First-principles data

DFT-r2SCAN run on Ta2AlC in P63/mmc, Ge migration by the interstitial mechanism (remark: not checked against measurements) finished: in-plane migration barrier, (001) plane = 0.24 eV, upper limit on the migration energy for diffusion in all three dimensions = 7.47 eV, solution energy at the highest saddle point, relative to bulk Ge = 2.77 eV
DFT-r2SCAN run on vanadium(III) nitride (VN) in #187, Ni(i) migration (remark: not checked against measurements) finished: energy barrier for migration parallel to [001] = 2.88 eV, migration energy for three-dimensional diffusion = 3.04 eV, solution energy at the highest saddle point, relative to bulk Ni = 10.32 eV
PBEsol on r2SCAN geometries run on trinickel silicide (Ni3Si) in #221, K diffusion via vacancies, on Ni's site, paired with a vacancy of Ni (remark: not checked against measurements; activation energies built on it missed their lab check) finished: migration energy for three-dimensional diffusion = 2.26 eV, highest saddle-point energy for solute jumps, relative to the most stable solute–vacancy pair = 2.26 eV
DFT-r2SCAN run on divanadium nitride (V2N) in #162, Ca diffusion via vacancies, on V's site, paired with a vacancy of V (remark: not checked against measurements; activation energies built on it missed their lab check) finished: migration energy for three-dimensional diffusion = 3.46 eV, highest saddle-point energy for solute jumps, relative to the most stable solute–vacancy pair = 3.30 eV